clean (111) surface of copper, reaction C4H7O2* + H2O → nPrCOOH + OH* at a full inhibitor layer of butanoic acid (bound by nPrCOOH → C4H7O2* + ½ H2; 6.1 per nm²), 10 Pa gas pressure, 1.48 nm² cell
functional: transition-state theory on rev-vdW-DF2//r²SCAN+rVV10
remark: r2SCAN+rVV10 missed its lab check on layers' densities and losses; a higher saddle may lie on the way; a lower path may exist; may be too slow, as its settled product isn't used
log10(k_−1/s⁻¹) for the reverse step at 250 °C: 7.4
log10 of the probability of reaction per gas-surface collision at 250 °C: -8.3

bare Ru(0001), reaction Ru(tmm)(CO)3 → Ru(tmm)(CO)2* + CO* (Ru(tmm)(CO)3 = tricarbonyl(trimethylenemethane)ruthenium) at a full inhibitor layer of butyl(dimethylamino)dimethylsilane (bound by SiMe2(nBu)(NMe2) → SiC8H20N* + ½ H2; 1.9 per nm²), less one molecule per cell,, 1.57 nm² cell
functional: optB88-vdW//r²SCAN+rVV10
remark: not checked against measurements
transition-state energy referenced to the reactants at infinite separation: -3.11 eV
energy barrier with respect to the adsorbed state: 0.16 eV
shift of the transition-state energy by the inhibitor, inhibited less uninhibited surface, each at its best site: 0.04 eV
reaction energy before product desorption, relative to the separated reactants: -3.14 eV

F-terminated amorphous Al2O3 (7.2 F nm⁻²), reaction F* + HfCl4 → Cl* + HfFCl3 at a full inhibitor layer of (dimethylamino)trimethylsilane (bound by SiMe3(NMe2) → SiMe3(NMe2)*; 0.9 per nm²), lateral cell area: 1.11 nm²
functional: r²SCAN+rVV10
remark: not checked against measurements; one patch of a glass that a learned potential made; the slab has a lower form
reaction energy before product desorption, relative to the separated reactants: -1.41 eV
overall reaction energy, separated reactants to separated products: 0.01 eV

TiN(111) surface with a full O monolayer at bulk-continuation N sites, one in three O present as O-H, reaction O-H* + HfCl4 → O-HfCl3* + HCl at a full inhibitor layer of 3-hexyne (bound by hexyne + H* → C6H11*; 3.1 per nm²), less one molecule per cell,, lateral cell area: 1.62 nm²
functional: rev-vdW-DF2//r²SCAN+rVV10
remark: not checked against measurements; the top may be a constrained point on the way into the layer
transition-state energy referenced to the reactants at infinite separation: 0.25 eV
energy barrier with respect to the adsorbed state: 0.70 eV
shift of the transition-state energy by the inhibitor, inhibited less uninhibited surface, each at its best site: 1.13 eV

clean (110) surface of tungsten, reaction C8H18O3P* + H2O → OctPO3H2 + OH* at a full inhibitor layer of octylphosphonic acid (bound by OctPO3H2 → PC8H18O3* + ½ H2; 5.4 per nm²), 10 Pa gas pressure, 1.48 nm² cell
functional: transition-state theory on rev-vdW-DF2//r²SCAN+rVV10
remark: r2SCAN+rVV10 missed its lab check on layers' densities and losses; the loss may only thin the layer; with estimated vibrations
log10 of the net rate per site in s⁻¹ at 150 °C, ignoring competing reactions: -12.5
log10 of the net rate per site in s⁻¹ at 250 °C, ignoring competing reactions: -7.9
log10 of the net rate per site in s⁻¹ at 350 °C, ignoring competing reactions: -4.8
log10 of the net rate per site in s⁻¹ at 450 °C, ignoring competing reactions: -2.5

bare Rh(111), reaction MoO2Cl2 → MoO2Cl* + Cl*, 0.99 nm² cell
functional: optB88-vdW//r²SCAN+rVV10
remark: not checked against measurements; its electronic state is in doubt; r2SCAN+rVV10's magnetism here may be an artefact
adsorbed-product state energy with respect to the isolated reactants (with annealing of the surface): -2.56 eV

bare cubic TaN(100), distorted, reaction RuCpEt(CO)2 → C9H9O2Ru* + H* (by C-H scission, on the surface's metal atoms; RuCpEt(CO)2 = dicarbonyl(cyclopentadienyl)(ethyl)ruthenium), 1.54 nm² cell
functional: r²SCAN+rVV10
remark: this method missed its lab check on barriers; a structure isn't fully relaxed; the ideal slab's distortion is peculiar to this cell
energy barrier with respect to the adsorbed state: 1.42 eV
transition-state energy referenced to the reactants at infinite separation: -1.56 eV

amorphous HfO2 with 6.7×10¹⁴ OH/cm², tetrakis(dimethylamido)hafnium adsorbed on a full inhibitor layer of (3-aminopropyl)triethoxysilane (bound by APTES + H* → SiC7H18NO2* + C2H6O; 1.7 per nm²), less one molecule per cell,, lateral cell area: 1.19 nm²
functional: optB88-vdW//r²SCAN+rVV10
remark: not checked against measurements; one patch of a glass that a learned potential made; the reference layer relaxed to a lower form
molecular ΔE_ads (negative for binding): -1.63 eV

bare TiSi2 (C54) (001), reaction C4H12NSi* → CH3* + C3H9NSi* at a full inhibitor layer of bis(dimethylamino)dimethylsilane (bound by SiMe2(NMe2)2 → SiC4H12N* + C2H6N*; 1.3 per nm²), lateral cell area: 1.57 nm²
functional: rev-vdW-DF2//r²SCAN+rVV10
remark: r2SCAN+rVV10 missed its lab check on layers' densities and losses; the products may lie far above their lowest places; the slab has a lower form
reaction energy to the adsorbed products: 0.50 eV

clean (110) surface of molybdenum, Mo(CO)6 adsorbed on a full inhibitor layer of acetic acid (bound by AcOH → C2H3O* + O* + ½ H2; 3.9 per nm²), less one molecule per cell,, 10 Pa gas pressure, 1.54 nm² cell
functional: transition-state theory on rev-vdW-DF2//r²SCAN+rVV10
remark: not checked against measurements; with estimated vibrations
common logarithm of the fraction of sites occupied by the intact molecule at equilibrium at 250 °C, disregarding reactions: -7.3

amorphous MoO3 with 4.1 OH/nm² (model of the native oxide on Mo), reaction Ru(tmm)(CO)3 → Ru(tmm)(CO)2* + CO (Ru(tmm)(CO)3 = tricarbonyl(trimethylenemethane)ruthenium) at a full inhibitor layer of aniline (bound by aniline + OH* → C6H6N* + H2O; 2.7 per nm²), less one molecule per cell,, lateral cell area: 1.46 nm²
functional: optB88-vdW//r²SCAN+rVV10
remark: not checked against measurements; a structure isn't fully relaxed; one patch of a glass that a learned potential made
reaction energy before product desorption, relative to the separated reactants: 0.08 eV
overall reaction energy, separated reactants to separated products: 0.39 eV

bare Mo(110) versus α-cristobalite SiO2(101) with 4.9 single silanols per nm², initial uptake of Mo(CO)6 with no inhibitor, precursor partial pressure 10 Pa
functional: transition-state theory on rev-vdW-DF2//r²SCAN+rVV10 (no better than guessing on published processes)
remark: this method missed its lab check on sticking probabilities; first steps on ideal surfaces, not a film's selectivity; this approach missed its lab check on selectivity; uptake on Mo(110) may be too high
log10(r(Mo(110))/r(hydroxylated cristobalite)) at 150 °C: 15.5
log10(r(Mo(110))/r(hydroxylated cristobalite)) at 250 °C: 13.3
log10(r(Mo(110))/r(hydroxylated cristobalite)) at 350 °C: 11.7

amorphous-like RuO2 layer on Ru(0001) with 3.8 surface OH per nm² (modelling Ru's native oxide), reaction Ru(tmm)(CO)3 → Ru(tmm)(CO)2* + CO (Ru(tmm)(CO)3 = tricarbonyl(trimethylenemethane)ruthenium) at a full inhibitor layer of pyridine (bound by pyridine → pyridine*; 1.9 per nm²), 10 Pa gas pressure, 1.57 nm² cell
functional: transition-state theory on optB88-vdW//r²SCAN+rVV10
remark: not checked against measurements; from a constrained structure, not a true saddle; its electronic state is in doubt; one patch of a glass that a learned potential made; the reference layer relaxed to a lower form; the true top may be higher; with estimated vibrations
Arrhenius activation energy of the reaction from the adsorbed state at 250 °C: 1.54 eV
log10 of the rate constant from the adsorbed state in s⁻¹ at 250 °C: -2.0
log10 of the probability of reaction per gas-surface collision at 250 °C: -9.1

hydroxylated hexagonal La2O3(0001), with 10.0 OH per nm², MoO2Cl2 adsorbed on a full inhibitor layer of aniline (bound by aniline + OH* → C6H6N* + H2O; 3.3 per nm²), 1.20 nm² cell, gas at 10 Pa
functional: transition-state theory on HSE06-D3(BJ)//r²SCAN+rVV10
remark: not checked against measurements; the slab has a lower form; the surface has many forms, and lower ones may exist; with estimated vibrations
common logarithm of the fraction of sites occupied by the intact molecule at equilibrium at 400 °C, disregarding reactions: -6.7

hydroxylated rutile SnO2(110) surface, terminal OH density 4.7 nm⁻² and bridging OH density 4.7 nm⁻², reaction O-H* + HfCp(NMe2)3 → O-Hf(NMe2)3* + CpH (with further changes of bonds; HfCp(NMe2)3 = (cyclopentadienyl)tris(dimethylamido)hafnium), lateral cell area: 1.29 nm²
functional: optB88-vdW//r²SCAN+rVV10
remark: not checked against measurements; other bonds change too; sensitive to the slab's thickness
overall reaction energy, separated reactants to separated products: -1.77 eV

amorphous Si3N4 film surface with NH2 and NH site densities of 4.3 and 4.3 nm⁻², respectively, reaction N-H* + Cu(dmap)2 → N-Cu(dmap)* + Hdmap (Cu(dmap)2 = bis(1-dimethylamino-2-propoxo)copper), lateral cell area: 2.33 nm²
functional: optB88-vdW//r²SCAN+rVV10
remark: r2SCAN+rVV10 missed its lab check on barriers; its edge-sharing tetrahedra may be unusually reactive; one patch of a glass that a learned potential made; the slab has a lower form
energy barrier with respect to the adsorbed state: 0.74 eV
transition-state energy referenced to the reactants at infinite separation: -0.74 eV

(2×1)-reconstructed Si0.5Ge0.5(100) with each dimer atom capped by one Cl, reaction PH2(tBu) → PH(tBu)* + H* (PH2(tBu) = (tert-butyl)phosphine), lateral cell area: 1.22 nm²
functional: r²SCAN+rVV10
remark: one random arrangement of the alloy
d_TS(P–Si) of the bond formed in the reaction: 2.28 angstrom
d_TS(H–Ge) of the bond formed in the reaction: 1.79 angstrom
d_TS(P–H) of the bond cleaved in the reaction: 1.61 angstrom
lower bound on ν_imag of the transition state: 455 cm-1

Si(100)(2×1) saturated with one OH/H pair per dimer (all OH on one side of the row), reaction O-H* + MoCl5 → O-MoCl4* + HCl at a full inhibitor layer of (dimethylamino)trimethylsilane (bound by SiMe3(NMe2) + H* → SiC3H9* + C2H7N; 3.4 per nm²), less one molecule per cell,, lateral cell area: 1.18 nm²
functional: rev-vdW-DF2//r²SCAN+rVV10
remark: not checked against measurements; an electron may have moved between the precursor and the surface; its electronic state is in doubt
energy barrier with respect to the adsorbed state: 1.42 eV

clean (0001) surface of cobalt, reaction [C4H7O]* + MoCl5 → Cl* + [C4H7O]MoCl4* at a full inhibitor layer of butanal (bound by butanal → C4H7O* + ½ H2; 6.1 per nm²), less one molecule per cell,, 10 Pa gas pressure, 1.47 nm² cell
functional: transition-state theory on r²SCAN+rVV10
remark: not checked against measurements; from a constrained structure, not a true saddle; the adsorbed precursor is ionized, so this holds only at about one per cell; the product can fall back, so it assumes a further step that takes 1 s; the reference layer relaxed to a lower form; the top may be a constrained point on the way into the layer; with estimated vibrations
log10 of the net rate per site in s⁻¹ at 250 °C, ignoring competing reactions: -0.2
log10 of the net rate per site in s⁻¹ at 400 °C, ignoring competing reactions: -3.3
log10 of the net rate per site in s⁻¹ at 550 °C, ignoring competing reactions: -5.2

hydroxylated monoclinic ZrO2 (-111) surface, 4.5 bridging OH/nm², with the reaction product of O-H* + MoOF4 → O-MoOF3* + HF, reaction MoOF3* + H2 → MoHF3(OH)*, 10 Pa gas pressure, 1.33 nm² cell
functional: transition-state theory on rev-vdW-DF2//r²SCAN+rVV10
remark: not checked against measurements; includes a rearrangement of the surface; the product can fall back, so it assumes a further step that takes 1 s; with estimated vibrations
log10 of the net rate per site in s⁻¹ at 150 °C, ignoring competing reactions: -15.9
log10 of the net rate per site in s⁻¹ at 250 °C, ignoring competing reactions: -15.1
log10 of the net rate per site in s⁻¹ at 350 °C, ignoring competing reactions: -14.5
log10 of the net rate per site in s⁻¹ at 450 °C, ignoring competing reactions: -14.1

amorphous SiO2 with 4.1×10¹⁴ OH/cm², reaction O-H* + Co(iPr-amd)2 → O-Co(iPr-amd)* + HiPr-amd (Co(iPr-amd)2 = bis(N,N'-diisopropylacetamidinato)cobalt) at a full inhibitor layer of (dimethylamino)trimethylsilane (bound by SiMe3(NMe2) + H* → SiC3H9* + C2H7N; 2.8 per nm²), less one molecule per cell,, lateral cell area: 1.45 nm²
functional: r²SCAN+rVV10
remark: one patch of a glass that a learned potential made; the slab has a lower form
Bader net atomic charge of the reacting O at the saddle point: -1.53 e
Bader net atomic charge of the reacting H at the saddle point: 0.56 e
Bader net atomic charge of the reacting Co at the saddle point: 1.22 e
Bader net atomic charge of the reacting N at the saddle point: -1.27 e

amorphous WO3 surface bearing 4.1 OH groups per square nanometer, a model of the native oxide on W metal, reaction O-H* + Ru(PhEt)(Et-chd) → O-Ru(PhEt)(Et-chd·H)* (Ru(PhEt)(Et-chd) = (1-ethyl-1,4-cyclohexadiene)(ethylbenzene)ruthenium), 10 Pa gas pressure, 1.46 nm² cell
functional: transition-state theory on r²SCAN+rVV10
remark: this method missed its lab check on sticking probabilities; a higher saddle may lie on the way; a lower path may exist; an electron probably moves on adsorption; an upper limit; crowded by its periodic images; one patch of a glass that a learned potential made; the adsorbed molecule is an ion; with estimated vibrations
log10 of the forward prefactor in s⁻¹ at 250 °C, with the adsorbed state as the initial state: 12.1
log10 of the rate constant from the adsorbed state in s⁻¹ at 250 °C: 0.6

bare Ir(111), bis(ethylcyclopentadienyl)ruthenium adsorbed on a full inhibitor layer of aniline (bound by aniline → aniline*; 1.3 per nm²), 1.59 nm² cell
functional: transition-state theory on rev-vdW-DF2//r²SCAN+rVV10
remark: not checked against measurements; with estimated vibrations
molecular desorption activation energy from the local Arrhenius slope at 250 °C: 1.01 eV
log10 of the first-order rate constant for molecular desorption in s⁻¹ at 150 °C: 6.2
log10 of the first-order rate constant for molecular desorption in s⁻¹ at 250 °C: 8.5
log10 of the first-order rate constant for molecular desorption in s⁻¹ at 350 °C: 10.1

clean NiSi(010) facet (space group No. 62 in the Pnma setting, shortest lattice vector b), bis(ethylcyclopentadienyl)ruthenium adsorbed on a full inhibitor layer of butanethiol (bound by BuSH → C4H9S* + H*; 4.4 per nm²), less one molecule per cell,, lateral cell area: 1.13 nm²
functional: transition-state theory on r²SCAN+rVV10
remark: not checked against measurements; a better pose may have been missed; the reference layer relaxed to a lower form; the slab has a lower form; with estimated vibrations
log10 of the first-order rate constant for molecular desorption in s⁻¹ at 150 °C: 12.0

native cobalt oxide, modelled as wurtzite CoO(0001) with 5.7 bridging OH/nm², reaction O-[C6H11]* + HfCl4 → O-HfCl3* + [C6H11]Cl* at a full inhibitor layer of 3-hexyne (bound by hexyne + H* → C6H11*; 2.8 per nm²), less one molecule per cell,, lateral cell area: 1.40 nm²
functional: r²SCAN+rVV10
remark: not checked against measurements; other bonds change too
reaction energy before product desorption, relative to the separated reactants: -1.52 eV

bare WC(0001) with an outermost W layer, MoO2Cl2 adsorbed on a full inhibitor layer of aniline (bound by aniline → C6H6N* + ½ H2; 3.4 per nm²), lateral cell area: 0.88 nm²
functional: r²SCAN+rVV10
remark: not checked against measurements; the layer has a lower form
molecular ΔE_ads (negative for binding): -1.30 eV